HSE06 run on SrCa2Pb4S7 (strontium calcium lead sulfide) [P1] finished: complexity factor of the holes in HSE06 = 2.1, hole mass in HSE06, in the lightest direction = 0.49 mₑ, hole mass in HSE06, in the heaviest direction = 0.62 mₑ, least vertical distance from the holes' band to the next, near its edge, in HSE06 = 0.23 eV, assured complexity factor of the holes in HSE06 = 1.9, assured density-of-states mass of the holes in HSE06 = 0.86 mₑ